{"compound": "a-SiO₂ slab with 4.1 surface OH per nm²", "system": "1,3-diisopropylimidazol-2-ylidene adsorbed, A = 1.45 nm², P = 10 Pa", "method": "transition-state theory on ωB97M-V//r2SCAN+rVV10", "remark": "not checked against measurements; one patch of a glass that a learned potential made; the slab has a lower form", "log10 of the equilibrium fractional coverage by the intact molecule, ignoring reactions (250 °C)": -0.1}